First-principles data

r2SCAN+D4 gives Hg1 Se4 Zn3 [Cm, #8] a ΔE_f of -0.67 eV atom⁻¹. r2SCAN+D3(BJ)-ATM+SOC predicts that Pt1 Ru1 Ta2 [I4/mmm, #139] has a ΔE_f of -0.51 eV atom⁻¹.